First-principles data

When Bi2S2Se (space group Immm, No. 71) is calculated with GGA-PBEsol, the harmonic average of the effective mass of holes over crystal directions is 0.222 m_0, the G_VRH is 13.02 GPa, the Hill-averaged Young's modulus is 35.25 GPa, the Poisson's ratio ν_H in the Hill approximation is 0.354 and the longitudinal acoustic velocity (polycrystalline average) is 3.015 km s⁻¹.
We ran r²SCAN on Hg3SbI3 (space group Pm, No. 6) and found that its harmonic average of the effective mass of holes over crystal directions is 0.103 m_0.
We ran GGA-PBEsol on O3-NaScO2 (space group R-3m) and found that its harmonic average of the effective mass of holes over crystal directions is 0.965 m_0, its G_VRH is 75.35 GPa, its Hill-averaged Young's modulus is 184.3 GPa, its elastic modulus C11 is 276.0 GPa and its elastic modulus C12 is 70.00 GPa.
When Li2PtS2 (space group Cmc21, No. 36) is calculated with r²SCAN+SOC, the harmonic average of the effective mass of holes over crystal directions is 1.053 m_0.